First-principles data

With DFT-PBEsol, we obtain for Au1 Pd2 Sn1 (I-4m2) a resistivity times mean free path, ρλ (in the basal plane) of 12.05 10⁻¹⁶ Ω m² and a resistivity times mean free path, ρλ (along c) of 9.003 10⁻¹⁶ Ω m².
With r2SCAN+D3(BJ), we obtain for ordered In0.5Ga0.5S0.75Se0.25 (R3m) (+2% biaxial strain in the (0001) plane, other dimensions held) (remark: without LO-TO splitting) a highest zone-center phonon frequency of 312 cm⁻¹.
Calculations on Hf3 Sn2 Ta3 (R32) with mBEEF yield a formation energy of -0.14 eV per atom.
Calculations on Co1 Nb2 (I4/mcm) (-1.5% biaxial strain in the (110) plane) with DFT-HSE06 yield a calculated band gap of 0.00 eV.
With r2SCAN+D3(BJ), we obtain for S2 Se4 Zr3 (R3) (-2% uniaxial strain along [0001]) an energy relative to the unstrained cell of 1.244 meV/atom and a uniaxial stress, positive in tension of -0.847 GPa.
Calculations on Ag3 Al3 Pd1 (I4mm) with r2SCAN+D3(BJ) yield a formation energy of -0.25 eV per atom.
Calculations on In3GaS4Te2 (P1) with SCAN+rVV10 yield a volume of 28.9 Å³ per atom.
Calculations on Al1 Mo1 Ti3 W1 (I4/mmm) with EAM (force field) (remark: doubtful: it relaxed to a cell whose proportions differ from the given one's by over 8%; without LO-TO splitting) yield a highest zone-center phonon frequency of 286 cm⁻¹.
Calculations on Hf2 Sn1 (I4/mmm) with DFT-r2SCAN yield a bulk modulus of 121 GPa.
With GFN1-xTB (tight binding), we obtain for Ge1 Si5 (I-4m2) (at 1 GPa) a calculated smallest direct gap of 0.461 eV.
With optB88-vdW, we obtain for Ag2 Al1 B1 S4 (I-4) (+1.5% biaxial strain in the (001) plane) an energy relative to the unstrained cell of 1.874 meV/atom and a mean in-plane stress, positive in tension of 0.977 GPa.
With DFT-r2SCAN, we obtain for Lu1 O6 Sr2 W1 (C2/m) a density of states within about 0.2 eV of the Fermi level of 0.353 states/eV per atom.